Task: estimate the HSE06 result for Li replacing Zn in β-NaFeO2-type ZnGeN2 (remark: further charges may be stable).
Answer: (0/-1) CTL above the VBM 0.36 eV and (0/-1) CTL below the CBM 2.89 eV